Calculated properties

[rev-vdW-DF2] BO* on Al-terminated RuAl(100): shortest adsorbate-to-substrate B–Ru bond distance = 1.95 Å, shortest adsorbate-to-substrate B–Al bond distance = 2.13 Å, shortest adsorbate-to-substrate O–Al bond distance = 2.00 Å, B-O bond length of the adsorbed species = 1.30 Å
[r²SCAN-D4//ωB97X-D3(BJ)] gas-phase dissociation GeMe(OMe)2 → GeMe(OMe) + OCH3 (remark: not checked against measurements): dissociation energy at 0 K = 2.14 eV
[DFT-HSE06] 3C-SiC (space group F-43m), H interstitial, chemical potentials referenced to the elemental phases (remark: not checked against measurements): formation energy with the Fermi level at midgap = 1.70 eV, preferred defect charge q with the electron chemical potential at mid-gap = 1 e, formation energy in the +1 charge state with the Fermi level at the valence band maximum = 0.59 eV, formation energy in the -1 charge state with the Fermi level at the valence band maximum = 4.09 eV
[r²SCAN+rVV10//rev-vdW-DF2] reaction Co(tmeda)Cl2* → CoCl2* + tmeda* on Si-terminated CoSi2(111), tmeda: tetramethylethylenediamine (remark: the same calculation in rev-vdW-DF2 missed its lab check; the barrier may be far too high, as the path may not begin at the reactant's lowest pose; only an estimate, as no saddle converged): transition-state energy relative to the adsorbed reactant = 0.15 eV, Ea,app (from the gas-phase reactant) = -1.73 eV
[DFT-PBEsol] Hf0.5Zr0.5O2 in the antipolar Pbca phase with Sc substituting on 6.25% of cation sites and O-site vacancies on 1.56% (compensating) plus 3.12% (uncompensated) of O sites, no applied stress, one SQS realization with cell contents Hf15Zr15Sc2O61 (remark: not checked against measurements): energy relative to the polar orthorhombic Pca2_1 phase = -11.0 meV per formula unit
[harmonic transition-state theory on optB88-vdW//rev-vdW-DF2] reaction HCl* + O* → OH* + Cl* on Si-terminated hexagonal MoSi2(10-11) (remark: the same calculation in rev-vdW-DF2 missed its lab check on barriers): log10 of the forward rate constant in s⁻¹ at 200 °C, per site at unit coverages = 8.3, log10 of the forward rate constant in s⁻¹ at 300 °C, per site at unit coverages = 8.8, log10 of the forward rate constant in s⁻¹ at 400 °C, per site at unit coverages = 9.1, base-10 logarithm of the per-site reverse rate constant in s⁻¹ at 300 °C and unit coverages = 0.9
[HISS + one-dimensional multiphonon theory with HSE06 coupling] GaAs (gallium arsenide), Ir interstitial, total spin moment of 1 μB in the +2 charge state and 2 μB in the +1 charge state (remark: the spin is unsure; from an extrapolated curve; such values missed their lab check badly, and real capture can be far faster): σp(T = 300 K) for direct multiphonon capture of a hole at a defect of charge +1 = 2.4e-15 cm²
[ωB97M(2) with measured sublimation enthalpies and rev-vdW-DF2's formation energy of the solid] reaction WBr5(g) + 9/2 SiH4(g) → WSi2(s) + 5/2 SiBr2(g) + 9 H2(g) (remark: the same calculation in ωB97M-V missed its lab check): ΔrH(298 K) = -0.78 eV
[DFT (LDA)] monoclinic (P21/c) ZrO2, clamped to the polar phase's (111) plane at +1% biaxial strain, in its own lowest orientation (remark: not checked against measurements): smallest of the three pseudocubic lattice parameters = 4.902 Å, middle pseudocubic lattice parameter = 5.041 Å, largest pseudocubic lattice parameter = 5.276 Å
[transition-state theory on optB88-vdW//r²SCAN+rVV10] clean TiN (100) facet, tricarbonyl(trimethylenemethane)ruthenium adsorbed on a full inhibitor layer of ethanol (bound by EtOH → C2H5O* + ½ H2; 6.7 per nm²), 1.78 nm² supercell, gas pressure 10 Pa (remark: not checked against measurements; its electronic state is in doubt; with estimated vibrations): log10 θeq of the intact molecule at 250 °C, neglecting reactions = -9.4
[transition-state theory on r²SCAN+rVV10] amorphous HfO2 with 6.7 OH per nm², reaction O-H* + HfCp2Cl2 → O-Hf(C5H5)Cl2* + CpH (HfCp2Cl2 = dichlorobis(cyclopentadienyl)hafnium) at a full inhibitor layer of aniline (bound by aniline + OH* → C6H6N* + H2O; 4.2 per nm²), 1.19 nm² cell, gas at 10 Pa (remark: not checked against measurements; from a constrained structure, not a true saddle; one patch of a glass that a learned potential made; with estimated vibrations): lg(A/s⁻¹) for the forward reaction of the adsorbed reactant, T = 250 °C = 11.6, common logarithm of the forward reaction rate coefficient (per second, from the adsorbed state) at 250 °C = -42.7
[ωB97X-D3(BJ)] transition state for gas-phase oxidative addition of NH3 to Ir(CH2CHCH2)(CO)2 to give IrH(CH2CHCH2)(NH2)(CO)2, singlet reaction channel: magnitude of the imaginary vibrational frequency = 1217 1/cm, sum of Hirshfeld charges on the atoms of the first reactant = 0.05 e
[r²SCAN+rVV10] clean Ru(0001), surface Ru atom (bonded to 9 Ru, and to C of the adsorbate; 0.1 Å above the adsorbate-free surface's top heavy atom) beside intact adsorbed CO2, adsorbate coverage of 0.99 per nm²: shortest Ru–Ru bond length = 2.62 Å, largest bond length d(Ru–Ru) = 2.75 Å, ruthenium–carbon bond distance to the adsorbate = 2.08 Å
[HISS] one F atom replacing one O atom in a-InGaZnO4 cooled at a rate of 3 K ps⁻¹, original O coordination: 1 Ga at 1.85 Å, 2 Zn at 1.97 and 2.14 Å, 1 In at 2.21 Å, electron chemical potential at the CBM, referred to half a molecule each of F2 and O2 (remark: a learned potential made the glass; not checked against measurements; one site in one model): E_form, charge state +1 = -0.50 eV
[rev-vdW-DF2//r²SCAN+rVV10] clean W(110), reaction Mo(C6H6)2 → Mo(C6H6)* + C6H6* at a full inhibitor layer of acetic acid (bound by AcOH → C2H3O2* + ½ H2; 7.4 per nm²), simulation cell cross-section 1.48 nm² (remark: not checked against measurements; a surface atom is drawn up, over an unknown barrier; from a constrained structure, not a true saddle; includes a rearrangement of the surface; its electronic state is in doubt; the inhibitors move aside, over an unknown barrier): ETS − EIS, with the adsorbed state as initial state (IS) = 9.62 eV
[RPBE//r²SCAN+rVV10] (0001) surface of GaN with hydrogen coverage outside the reaction site and a single aluminum atom in the nearest like top-layer position not bonded to that site, reaction NH3(g) + CH3* → NH2* + CH4(g) (exchange with a surface group; the molecule's H atom bonds to the surface group's C atom, and the rest of the molecule stays on the surface) at a surface Ga atom, fractional H surface coverage 0.75, Ga-H at a neighbouring site, slab supercell with 1.05 nm² surface area per side (remark: not checked against measurements; includes a rearrangement after desorption): energy of desorption of the gaseous product = -0.66 eV